formula	case	method	remark	result
CCHCHCHC on Al/Cu-terminated θ-CuAl2(101)	-	rev-vdW-DF2	-	net Bader charge on the adsorbate -3.62 e; work function change on adsorption (one adsorbate per 1.41 nm²) -0.29 eV; highest harmonic wavenumber of the adsorbate 3028 cm-1
amorphous Ga-Zn oxide (Ga:Zn = 1:1)	Ga atom (bonded to 4 O; 3.71 Å from the defect) at an O vacancy holding one H (charge -1; as H on metal; the missing O was bonded to 2 Ga and 1 Zn; nearest metals Ga at 1.2 Å, Ga at 1.8 Å, Zn at 2.1 Å, Ga at 3.4 Å and Ga at 3.7 Å)	r2SCAN meta-GGA	not checked against measurements; a learned potential made the glass; metals trap two of the electrons; without the cell's charged background, about 0.2 eV higher per unit of positive charge; with the core hole its sign may differ	initial-state Ga 1s binding-energy shift (relative to its element's mean in the defect-free film) 0.27 eV; initial-state Ga 1s binding-energy shift (relative to the same atom without the defect) 0.17 eV